Simulation summary

crystal; system; method; remark; result
Ce-doped tetragonal ZrO2 (P42/nmc) with 6.25% of the cation sites substituted; Zr30Ce2O64 SQS supercell, one configuration, matched to the polar phase's (001) plane at -1% biaxial strain, own lowest-energy orientation; LDA; the same calculation in r2SCAN+rVV10 missed its lab check; "mean static dielectric constant at fixed strain 38.6; ε⊥ at constant strain (4-fold axis in-plane) 47.8; lowest eigenvalue of the clamped static dielectric tensor 21.3; intermediate principal low-frequency dielectric constant at constant strain, ionic plus electronic 46.7; ε_max^S (static, largest principal value) 47.8"
monoclinic (P21/c) Hf0.25Zr0.75O2; stress-free, one quasi-random Zr24Hf8O64 cell; HSE06; -; "mean static dielectric constant at fixed strain 18.7; lowest eigenvalue of the clamped static dielectric tensor 15.7; intermediate principal low-frequency dielectric constant at constant strain, ionic plus electronic 19.2; ε_max^S (static, largest principal value) 21.0"
Ga-doped polar orthorhombic Hf0.5Zr0.5O2 (Pca2₁) with Ga on 6.25% of cation sites and charge-compensating vacancies on 1.56% of O sites; film orientation (001), 0% biaxial strain, Hf15Zr15Ga2O63 simulation cell, one quasi-random structure; r2SCAN+rVV10; not checked against measurements; "mean static dielectric constant at fixed strain 24.5; static relative permittivity εr along the film normal at constant strain 28.0; mean optical dielectric constant 4.83; clamped static relative permittivity along a (long axis) 20.2; constant-strain static dielectric constant, b-axis component 25.2; low-frequency dielectric constant along [001], the polar axis, at constant strain 28.0"
polar Pca2₁ phase of HfO2 with 18.8 cat.% Ce; fully relaxed, single Hf26Ce6O64 SQS; HSE06; -; "mean static dielectric constant at fixed strain 25.1; clamped static relative permittivity along a (long axis) 21.2; constant-strain static dielectric constant, b-axis component 25.9; low-frequency dielectric constant along [001], the polar axis, at constant strain 28.1"
Pca2₁ ZrO2 with La on 6.25% and Ta on 6.25% of the cation sites; film orientation (001), -2% biaxial strain, Zr28La2Ta2O64 simulation cell, one quasi-random structure; r²SCAN; not checked against measurements; "mean static dielectric constant at fixed strain 26.2; static relative permittivity εr along the film normal at constant strain 29.4; mean optical dielectric constant 5.06; clamped static relative permittivity along a (long axis) 21.9; constant-strain static dielectric constant, b-axis component 27.3; low-frequency dielectric constant along [001], the polar axis, at constant strain 29.4"
Sn-substituted anatase TiO2 (4 Sn on Ti sites per 8 formula units); one SQS supercell relaxed to zero stress, P2221 symmetry, parent anatase axes, a ≤ b, clamped single-domain response at 0 K; PBEsol; "the same calculation in r2SCAN+rVV10 missed its lab check; a very soft mode makes the permittivity uncertain along one axis"; "mean static relative permittivity 70.8; static dielectric tensor component εaa 99.0; b-axis static k value 99.0; c-axis static dielectric constant 14.5"
tetragonal (P42/nmc) HfO2 with Mg on 3.12% of the cation sites and compensating vacancies on 1.56% of the O sites; stress-free, one quasi-random Hf31MgO63 cell; HSE06; "the same calculation in r2SCAN+rVV10 missed its lab check; the tetragonal cell is distorted, and is tetragonal only on average; the cell is held, and may deform if free; linear only in small fields"; "mean static dielectric constant at fixed strain 53.3; lowest eigenvalue of the clamped static dielectric tensor 19.2; intermediate principal low-frequency dielectric constant at constant strain, ionic plus electronic 52.8; ε_max^S (static, largest principal value) 88.0"
Er-doped polar orthorhombic ZrO2 (Pca2₁) with Er on 6.25% of cation sites and charge-compensating vacancies on 1.56% of O sites; film orientation (111), +2% biaxial strain, Zr30Er2O63 simulation cell, one quasi-random structure; LDA; not checked against measurements; "mean static dielectric constant at fixed strain 28.4; static relative permittivity εr along the film normal at constant strain 27.9; mean optical dielectric constant 5.40; clamped static relative permittivity along a (long axis) 22.5; constant-strain static dielectric constant, b-axis component 29.5; low-frequency dielectric constant along [001], the polar axis, at constant strain 33.2"
perovskite SrTiO3 with 2 Ta for Ti and 1 Sr vacancy in 4 formula units; lowest arrangement found, stress-free, space group C2, pseudocubic axes a ≤ b ≤ c, single domain at 0 K and fixed strain; PBEsol; "the same calculation in r2SCAN+rVV10 missed its lab check; a very soft mode makes the permittivity uncertain along one axis; the cell is polar, so this may be a frozen ferroelectric's response; omits the quantum motion that keeps real SrTiO3 non-polar"; "mean static relative permittivity 319; static dielectric tensor component εaa 476; b-axis static k value 305; c-axis static dielectric constant 176"
Hf0.5Zr0.5O2 in the monoclinic P21/c phase, Nb substituting on 12.5% of cation sites and N on 6.25% of anion sites; fully relaxed, single Hf14Zr14Nb4O60N4 SQS; r2SCAN+rVV10; -; "mean static dielectric constant at fixed strain 20.7; lowest eigenvalue of the clamped static dielectric tensor 16.4; intermediate principal low-frequency dielectric constant at constant strain, ionic plus electronic 22.3; ε_max^S (static, largest principal value) 23.5"
Gd-doped polar orthorhombic HfO2 (Pca2₁) with Gd on 6.25% of cation sites and charge-compensating vacancies on 1.56% of O sites; film orientation (001), +3% biaxial strain, Hf30Gd2O63 simulation cell, one quasi-random structure; PBEsol; not checked against measurements; "mean static dielectric constant at fixed strain 27.4; static relative permittivity εr along the film normal at constant strain 28.5; mean optical dielectric constant 5.05; clamped static relative permittivity along a (long axis) 21.8; constant-strain static dielectric constant, b-axis component 32.0; low-frequency dielectric constant along [001], the polar axis, at constant strain 28.5"
anatase TiO2 with 2 Ga for Ti and 1 Mo for Ti in 8 formula units; lowest arrangement found, stress-free, space group Cm, the ideal anatase cell's axes a ≤ b, single domain at 0 K and fixed strain; PBEsol; the same calculation in r2SCAN+rVV10 missed its lab check; "mean static relative permittivity 37.5; static dielectric tensor component εaa 43.5; b-axis static k value 46.1; c-axis static dielectric constant 22.8"
nitrogen-doped HfO2, monoclinic P21/c polymorph, 3.12% anion-site substitution, 1.56% of O sites vacant as compensation; Hf32O61N2 cell, energetically most favorable orientation of this phase when held to the polar phase's (001) plane at +2% equibiaxial strain; r2SCAN+rVV10; not checked against measurements; "mean static dielectric constant at fixed strain 17.3; static out-of-plane κ at fixed strain, long and twofold axes in the film plane 19.1; mean optical dielectric constant 4.63; lowest eigenvalue of the clamped static dielectric tensor 14.8; intermediate principal low-frequency dielectric constant at constant strain, ionic plus electronic 17.7; ε_max^S (static, largest principal value) 19.2"
12.5 cat.% Y-doped monoclinic (P21/c) ZrO2 with charge-compensating vacancies on 3.12% of the oxygen sites and the dopants filling consecutive cation planes perpendicular to the c axis of the polar phase; fully relaxed Zr28Y4O62 supercell; HSE06; -; "mean static dielectric constant at fixed strain 18.6; mean optical dielectric constant 4.35; lowest eigenvalue of the clamped static dielectric tensor 16.0; intermediate principal low-frequency dielectric constant at constant strain, ionic plus electronic 19.2; ε_max^S (static, largest principal value) 20.7"
Al/Ta co-substituted ZrO2 (monoclinic, P21/c) with cation fractions of 3.12% and 3.12%, respectively; fully relaxed, single Zr30AlTaO64 SQS; HSE06; -; "mean static dielectric constant at fixed strain 19.6; lowest eigenvalue of the clamped static dielectric tensor 16.5; intermediate principal low-frequency dielectric constant at constant strain, ionic plus electronic 20.2; ε_max^S (static, largest principal value) 21.9"
La/Ta co-substituted Hf0.5Zr0.5O2 (monoclinic, P21/c) with cation fractions of 6.25% and 6.25%, respectively; Hf14Zr14La2Ta2O64 SQS supercell, one configuration, matched to the polar phase's (001) plane at 0% biaxial strain, own lowest-energy orientation; r2SCAN+rVV10; not checked against measurements; "mean static dielectric constant at fixed strain 20.0; static ε^S33 in the film frame, long axis along the normal and twofold axis in the plane 16.5; mean optical dielectric constant 4.81; lowest eigenvalue of the clamped static dielectric tensor 16.2; intermediate principal low-frequency dielectric constant at constant strain, ionic plus electronic 21.5; ε_max^S (static, largest principal value) 22.3"
Ruddlesden-Popper Sr4Ti3O10 with 2 Al for Ti and 1 O vacancy in 2 formula units; lowest arrangement found, stress-free, space group Amm2, the ideal Ruddlesden-Popper cell's axes a ≤ b, single domain at 0 K and fixed strain; LDA; "the same calculation in r2SCAN+rVV10 missed its lab check; its symmetry isn't settled"; "mean static relative permittivity 38.3; static dielectric tensor component εaa 45.5; b-axis static k value 45.5; c-axis static dielectric constant 24.0"
monoclinic Hf0.5Zr0.5O2 (P21/c); Hf16Zr16O64 SQS supercell, one configuration, matched to the polar phase's (011) plane at +3% biaxial strain, own lowest-energy orientation; r²SCAN; not checked against measurements; "mean static dielectric constant at fixed strain 21.0; static permittivity normal to the film (at fixed strain, with its long axis at about 45° to the film's normal, its twofold axis in the film's plane and the normal within its obtuse angle) 21.6; mean optical dielectric constant 4.90; lowest eigenvalue of the clamped static dielectric tensor 17.6; intermediate principal low-frequency dielectric constant at constant strain, ionic plus electronic 22.4; ε_max^S (static, largest principal value) 23.1"
polar orthorhombic (Pca21) HfO2 with Ce on 12.5% of the cation sites; (111) film at 0% biaxial strain, one quasi-random Hf28Ce4O64 cell; LDA; not checked against measurements; "mean static dielectric constant at fixed strain 23.9; static relative permittivity εr along the film normal at constant strain 23.7; mean optical dielectric constant 5.52; clamped static relative permittivity along a (long axis) 21.1; constant-strain static dielectric constant, b-axis component 25.7; low-frequency dielectric constant along [001], the polar axis, at constant strain 24.8"
t-ZrO2:Gd (P42/nmc) with 6.25% Gd on the cation sublattice and 1.56% charge-compensating V_O on the O sublattice; Zr30Gd2O63 SQS supercell, one configuration, matched to the polar phase's (111) plane at -1% biaxial strain, own lowest-energy orientation; r2SCAN+rVV10; this method missed its lab check; "mean static dielectric constant at fixed strain 42.1; out-of-plane static permittivity at fixed strain, fourfold axis about 55° from the film normal 49.1; lowest eigenvalue of the clamped static dielectric tensor 21.1; intermediate principal low-frequency dielectric constant at constant strain, ionic plus electronic 42.7; ε_max^S (static, largest principal value) 62.6"
monoclinic (P21/c) ZrO2 with Al on 12.5% of the cation sites and compensating vacancies on 3.12% of the O sites; stress-free, one quasi-random Zr28Al4O62 cell; LDA; -; "mean static dielectric constant at fixed strain 18.9; lowest eigenvalue of the clamped static dielectric tensor 16.3; intermediate principal low-frequency dielectric constant at constant strain, ionic plus electronic 19.8; ε_max^S (static, largest principal value) 20.5"
HfO2:Mg (6.25 cat%) in the monoclinic P21/c phase with compensating V_O on 3.12% of sites; Hf30Mg2O62 SQS supercell, one configuration, matched to the polar phase's (001) plane at +2% biaxial strain, own lowest-energy orientation; LDA; not checked against measurements; "mean static dielectric constant at fixed strain 16.6; static out-of-plane κ at fixed strain, long and twofold axes in the film plane 18.3; mean optical dielectric constant 4.82; lowest eigenvalue of the clamped static dielectric tensor 14.5; intermediate principal low-frequency dielectric constant at constant strain, ionic plus electronic 17.1; ε_max^S (static, largest principal value) 18.3"
Ge-doped monoclinic ZrO2 (P21/c) with 3.12% of cation sites substituted; fully relaxed, single Zr31GeO64 SQS; r²SCAN; -; "mean static dielectric constant at fixed strain 20.1; lowest eigenvalue of the clamped static dielectric tensor 16.9; intermediate principal low-frequency dielectric constant at constant strain, ionic plus electronic 20.7; ε_max^S (static, largest principal value) 22.8"
Hf0.5Zr0.5O2:Mg (3.12 cat%) in the monoclinic P21/c phase with compensating V_O on 1.56% of sites; Zr16Hf15MgO63 SQS supercell, one configuration, matched to the polar phase's (001) plane at -3% biaxial strain, own lowest-energy orientation; r²SCAN; not checked against measurements; "mean static dielectric constant at fixed strain 17.4; static ε^S33 in the film frame, long axis along the normal and twofold axis in the plane 15.2; mean optical dielectric constant 4.68; lowest eigenvalue of the clamped static dielectric tensor 14.8; intermediate principal low-frequency dielectric constant at constant strain, ionic plus electronic 18.3; ε_max^S (static, largest principal value) 19.3"
tetragonal (P42/nmc) Hf0.5Zr0.5O2 with Lu on 12.5% of the cation sites and Nb on 12.5% of the cation sites; stress-free, one quasi-random Hf12Zr12Lu4Nb4O64 cell; LDA; the same calculation in r2SCAN+rVV10 missed its lab check; "mean static dielectric constant at fixed strain 37.9; lowest eigenvalue of the clamped static dielectric tensor 23.3; intermediate principal low-frequency dielectric constant at constant strain, ionic plus electronic 40.3; ε_max^S (static, largest principal value) 50.0"
Si-doped tetragonal HfO2 (P42/nmc) with 6.25% of the cation sites substituted; Hf30Si2O64 SQS supercell, one configuration, matched to the polar phase's (111) plane at -1% biaxial strain, own lowest-energy orientation; r2SCAN+rVV10; "this method missed its lab check; the tetragonal cell is distorted, and is tetragonal only on average; linear only in small fields; functionals disagree widely"; "mean static dielectric constant at fixed strain 95.6; out-of-plane static permittivity at fixed strain, fourfold axis about 55° from the film normal 181.5; lowest eigenvalue of the clamped static dielectric tensor 20.1; intermediate principal low-frequency dielectric constant at constant strain, ionic plus electronic 36.3; ε_max^S (static, largest principal value) 230.4"
tetragonal (P42/nmc) Hf0.5Zr0.5O2 with La on 6.25% of the cation sites, compensating vacancies on 1.56% of the O sites and uncompensated vacancies on 1.56% of the O sites; stress-free, one quasi-random Hf15Zr15La2O62 cell; PBEsol; "the same calculation in r2SCAN+rVV10 missed its lab check; the tetragonal cell is distorted, and is tetragonal only on average; the cell is held, and may deform if free; linear only in small fields; functionals disagree widely; the atoms moved further after the cell was relaxed, which leaves some stress"; "mean static dielectric constant at fixed strain 42.8; lowest eigenvalue of the clamped static dielectric tensor 24.2; intermediate principal low-frequency dielectric constant at constant strain, ionic plus electronic 46.3; ε_max^S (static, largest principal value) 58.0"
B1-MgO/B1-BeO (111) superlattice; 2 and 1 cation planes in turn, stress-free, space group Pc, pseudocubic axes a ≤ b ≤ c, single domain at 0 K and fixed strain; LDA; "not checked against measurements; the rock-salt cell is probably only metastable; the rock-salt cell is far from its ideal form; functionals give different space groups; r2SCAN+rVV10 misses the rise in permittivity seen in real (Be,Mg)O films"; "mean static relative permittivity 9.19; cross-plane static dielectric constant κ 9.74; static dielectric tensor component εaa 9.14; b-axis static k value 9.14; c-axis static dielectric constant 9.30"
Hf0.5Zr0.5O2 in the monoclinic P21/c phase, Ta substituting on 3.12% of cation sites and N on 1.56% of anion sites; fully relaxed, single Zr16Hf15TaO63N SQS; LDA; -; "mean static dielectric constant at fixed strain 18.7; lowest eigenvalue of the clamped static dielectric tensor 15.4; intermediate principal low-frequency dielectric constant at constant strain, ionic plus electronic 19.3; ε_max^S (static, largest principal value) 21.3"
Hf0.5Zr0.5O2:Cd (6.25 cat%) in the monoclinic P21/c phase with compensating V_O on 3.12% of sites; fully relaxed, single Hf15Zr15Cd2O62 SQS; PBEsol; -; "mean static dielectric constant at fixed strain 19.0; lowest eigenvalue of the clamped static dielectric tensor 16.0; intermediate principal low-frequency dielectric constant at constant strain, ionic plus electronic 20.0; ε_max^S (static, largest principal value) 21.1"
polar orthorhombic (Pca21) ZrO2 with Ba on 6.25% of the cation sites and compensating vacancies on 3.12% of the O sites; (111) film at +2% biaxial strain, one quasi-random Zr30Ba2O62 cell; PBEsol; "not checked against measurements; the polar phase is strongly distorted"; "mean static dielectric constant at fixed strain 32.7; static relative permittivity εr along the film normal at constant strain 32.0; mean optical dielectric constant 5.39; clamped static relative permittivity along a (long axis) 25.0; constant-strain static dielectric constant, b-axis component 32.2; low-frequency dielectric constant along [001], the polar axis, at constant strain 41.0"
Be-alloyed rock-salt MgO containing 2 Be in place of Mg per 16 formula units; one quasi-random cell, (001) film at -1% biaxial strain, space group P1, pseudocubic axes a ≤ b, single domain at 0 K and fixed strain; PBEsol; "the same calculation in r2SCAN+rVV10 missed its lab check; r2SCAN+rVV10 misses the rise in permittivity seen in real (Be,Mg)O films"; "mean static relative permittivity 10.3; out-of-plane static dielectric constant 10.9; static dielectric tensor component εaa 9.50; b-axis static k value 10.4; c-axis static dielectric constant 10.9"